formula	symmetry	theory	result
Ca₃As₂	P3̄m1	r2SCAN+rVV10	DOS effective mass m_d* of the conduction band 1.2 m_0; effective density of states in the conduction band at room temperature 3.3e+19 per cm³; energy separation between the two lowest conduction bands 1.13 eV; effective hole mass 0.57 m_0; valence-band density-of-states effective mass 0.92 m_0; hole effective density of states (Nv) at room temperature 2.2e+19 per cm³
LaWN3	Pmc21	r²SCAN	DOS effective mass m_d* of the conduction band 0.40 m_0; effective density of states in the conduction band at room temperature 6.4e+18 per cm³; energy separation between the two lowest conduction bands 1.10 eV; effective hole mass 0.91 m_0; valence-band density-of-states effective mass 0.94 m_0; hole effective density of states (Nv) at room temperature 2.3e+19 per cm³
PaAgFrSe₃	Cmcm	r2SCAN+rVV10	DOS effective mass m_d* of the conduction band 11 m_0; effective density of states in the conduction band at room temperature 9.1e+20 per cm³; E(next same-spin CB) − E(lowest CB) 0.00 eV; valence-band density-of-states effective mass 25 m_0; hole effective density of states (Nv) at room temperature 3.1e+21 per cm³; splitting between the top valence band and the next same-spin band 0.00 eV
C6H2O2Cl4·3H2O	P-1	r2SCAN+rVV10	DOS effective mass m_d* of the conduction band 1.7 m_0; effective density of states in the conduction band at room temperature 5.4e+19 per cm³; energy separation between the two lowest conduction bands 0.12 eV; effective hole mass 5.4 m_0; valence-band density-of-states effective mass 6.8 m_0; hole effective density of states (Nv) at room temperature 4.5e+20 per cm³
C₂H₆F₃NOSi	P2₁/c	r2SCAN+rVV10	DOS effective mass m_d* of the conduction band 1.7 m_0; effective density of states in the conduction band at room temperature 5.6e+19 per cm³; energy separation between the two lowest conduction bands 0.09 eV; effective hole mass 26 m_0; valence-band density-of-states effective mass 18 m_0; hole effective density of states (Nv) at room temperature 2e+21 per cm³
Ge₃O₄	Pbam	r²SCAN	DOS effective mass m_d* of the conduction band 2.0 m_0; effective density of states in the conduction band at room temperature 6.9e+19 per cm³; energy separation between the two lowest conduction bands 0.00 eV; effective hole mass 1.3 m_0; valence-band density-of-states effective mass 1.9 m_0; hole effective density of states (Nv) at room temperature 6.5e+19 per cm³
vacancy-ordered double perovskite PdCs₂Br₆	Fm3̄m	r2SCAN+rVV10	DOS effective mass m_d* of the conduction band 1.1 m_0; effective density of states in the conduction band at room temperature 2.9e+19 per cm³; energy separation between the two lowest conduction bands 0.84 eV; effective hole mass 1.7 m_0; valence-band density-of-states effective mass 6.2 m_0; hole effective density of states (Nv) at room temperature 3.8e+20 per cm³
PdMgLa₂O₆	R3̄	r²SCAN	DOS effective mass m_d* of the conduction band 3.7 m_0; effective density of states in the conduction band at room temperature 1.8e+20 per cm³; energy separation between the two lowest conduction bands 0.54 eV; effective hole mass 2.9 m_0; valence-band density-of-states effective mass 6.5 m_0; hole effective density of states (Nv) at room temperature 4.1e+20 per cm³